Computed values

compound & system & method & remark & C_Q(¹⁷O) [MHz] & η (EFG) \\
\hline
amorphous InGaZnO₄ generated with a cooling rate of 270 K/ps & O atom (bonded to 1 Ga and 2 Zn; 1.82 Å from the defect) at interstitial H (charge -1; as a hydroxyl; nearest metals Ga at 2.3 Å, Ga at 2.3 Å, Zn at 2.4 Å, Zn at 2.5 Å and In at 3.2 Å) & r2SCAN & such values missed their lab check; a learned potential made the glass; metals trap two of the electrons, and in HSE06 such forms are almost never as stable as charge +1; includes a lasting rearrangement of the glass & 4.99 & 0.38 \\